[ωB97M-V//ωB97X-D3(BJ)] gaseous Mo(C2Me2)(CO)3, name: (2-butyne)tricarbonylmolybdenum (remark: not checked against measurements): adiabatic ionization energy = 6.92 eV
[ωB97M-V//ωB97X-D3(BJ)] gaseous Ti(tBu)Cl3, name: (tert-butyl)trichlorotitanium (remark: not checked against measurements; the ion is at best metastable): adiabatic ionization energy = 8.55 eV
[PBE0-D3(BJ)//ωB97X-D3(BJ)] gaseous SeH(tBu), name: (tert-butyl)hydridoselenium (remark: not checked against measurements): adiabatic ionization energy = 8.40 eV
[ωB97M-V//ωB97X-D3(BJ)] gaseous CHF3, name: trifluoromethane: adiabatic ionization energy = 13.46 eV
[ωB97M-V//ωB97X-D3(BJ)] gaseous H2S, name: hydrogen sulfide (remark: not checked against measurements): adiabatic ionization energy = 10.38 eV
[CCSD(T)//ωB97X-D3(BJ)] gaseous GeBr3I, name: tribromoiodogermane (remark: not checked against measurements): adiabatic ionization energy = 9.76 eV, adiabatic electron affinity = 2.33 eV
[ωB97M-V//ωB97X-D3(BJ)] gaseous GaF2Cl, name: chlorodifluorogallium (remark: not checked against measurements): adiabatic ionization energy = 12.20 eV, vertical electron affinity = 0.53 eV, adiabatic electron affinity = 1.87 eV, anion vertical detachment energy = 3.22 eV
[r²SCAN-D4//ωB97X-D3(BJ)] gaseous Re(OH)3, name: trihydroxorhenium (remark: not checked against measurements; a ground state's spin is unsure): adiabatic ionization energy = 7.41 eV
[ωB97M-V//ωB97X-D3(BJ)] gaseous GeHBr, name: bromogermylene (remark: not checked against measurements): adiabatic ionization energy = 9.20 eV, vertical electron affinity = 1.17 eV, adiabatic electron affinity = 1.36 eV, anion vertical detachment energy = 1.48 eV
[ωB97M-V//ωB97X-D3(BJ)] gaseous TaCl2(NEtMe), name: dichloro(ethylmethylamido)tantalum (remark: not checked against measurements; a ground state's spin is unsure; spin-contaminated): adiabatic ionization energy = 6.52 eV
[r²SCAN-D4//ωB97X-D3(BJ)] gaseous SiFCl2Br, name: bromodichlorofluorosilane: adiabatic ionization energy = 10.83 eV
[CCSD(T)//ωB97X-D3(BJ)] gaseous TiF2Cl2, name: dichlorodifluorotitanium (remark: not checked against measurements): adiabatic ionization energy = 11.70 eV, vertical electron affinity = 1.72 eV, adiabatic electron affinity = 2.43 eV